Within RPBE, the Σ61 (954)[-111] symmetric tilt grain boundary in fcc Rh (remark: not checked against measurements) is found to have a W_sep (work of separation) of 3.07 J m-2.

the Σ13 (001) twist grain boundary in fcc Ir was studied in DFT (PBEsol) (remark: not checked against measurements), where its W_sep (work of separation) equals 5.12 J m-2.

the asymmetric Σ9 (5 5 11)/(1 1 13) grain boundary with tilt axis [1-10] in face-centered cubic copper was studied in RPBE (remark: not checked against measurements; may depend on the cell's size), where its W_sep (work of separation) equals 2.11 J m-2.

Within r2SCAN meta-GGA, the Σ9 (552)/(-1-12)[1-10] asymmetric tilt grain boundary in CsCl-type NiAl (remark: not checked against measurements; the cut leaves faces that lie above the crystal's plain ones; may depend on the cell's size) is found to have a W_sep (work of separation) of 3.31 J m-2.

the Σ3 (22-1)/(001)[1-10] asymmetric tilt grain boundary in bcc W was studied in DFT (PBEsol) (remark: not checked against measurements), where its W_sep (work of separation) equals 6.57 J m-2.

the (41-52) twin boundary in TaN of WC structure type was studied in DFT (PBEsol) (remark: not checked against measurements; a lower structure may exist), where its W_sep (work of separation) equals 3.70 J m-2.